Simulation summary

Calculations on gaseous SiMe3I (name: iodotrimethylsilane) with binary-encounter-Bethe (BEB) theory on G0W0 levels//ωB97X-D3(BJ) (remark: not checked against measurements) yield a total electron-impact ionization cross section at 70 eV of 18.6 Å², a total electron-impact ionization cross section at 100 eV of 17.4 Å², a total electron-impact ionization cross section at 200 eV of 13.1 Å², a total electron-impact ionization cross section at 500 eV of 7.37 Å² and a total electron-impact ionization cross section at 1000 eV of 4.39 Å².

Calculations on Mg on Al's site next to Si on Al's site in theta-Al2O3 [C2/m] (charge +1, spin 1/2, on the Al site with 4 O at a mean 1.77 Å and the Al site with 6 O at a mean 1.93 Å, about C1 symmetry, nucleus: Mg with 6 O at 1.98 to 2.12 Å, part of the defect, 2.12 Å from the atom with the most spin) with HSE06 (remark: HSE06, which gave the structure, may spread the hole too far; the isotropic part lacks core polarization) yield a principal ²⁵Mg hyperfine value (smallest in size) of 1.12 MHz, a principal ²⁵Mg hyperfine value (middle in size) of 1.85 MHz and a principal ²⁵Mg hyperfine value (largest in size) of 1.86 MHz.

Calculations on a C atom (in C6H14N; bonded to H, N and 2 C; one of 2 alike) of the adsorbed product of the step SiH3(NiPr2) → SiH3* + NiPr2* on clean AlN(10-10) (surface concentration Γ = 1.08 nm⁻²) with r²SCAN ΔSCF on r²SCAN+rVV10 geometries (remark: its lab check passed, but had no case like this; the product may have lower forms) yield a core-level C 1s binding energy (from the vacuum level of the adsorbate-free surface, calibrated to one measured line) of 290.63 eV.

Calculations on Cu_In at the P core of the 90° Shockley partial dislocation in InP [F-43m, #216] (Burgers vector 1/6⟨112⟩, line along ⟨110⟩, glide plane (111), core structure: glide set, with the double-period reconstruction, one defect per 16.7 Å of line) with r2SCAN yield a distance from Cu to its nearest atom (in the bulk, charge -2) of 2.31 Å and a Löwdin charge of Cu (in the bulk, charge -2) of 0.76 e.